PBE run on La2NiZnSb4 in P-4m2, tetragonal, ε_biax = -0.8% in the (110) plane finished: DOS near E_F (about ±0.2 eV) = 0.360 states/eV per atom, strain energy = 1.074 meV per atom, average in-plane stress (σ_xx + σ_yy)/2 (tensile > 0) = -0.875 GPa
PET-MAD-S 1.6 (machine-learned potential) run on LaSnPd2 in P4/mmm, tetragonal finished: isotropic shear modulus μ (Hill approximation) = 16.15 GPa, Young's modulus E in the Hill approximation = 45.46 GPa, C11 = 120.1 GPa, C12 = 80.97 GPa, C13 = 59.78 GPa, C33 = 103.3 GPa
PBEsol run on Al2Se3 in R3, rhombohedral (remark: doubtful) finished: hole effective mass (harmonic mean over directions) = 1.124 m₀
LDA run on ZnCd2Hg3S3Te3 in Cm, monoclinic, ε_biax = +1% in the (001) plane finished: mean atomic volume = 28 A^3/atom